We ran DFT (r2SCAN) on Ho2MgTiO6 in #14 and found that its ΔE_f is -3.6 eV per atom.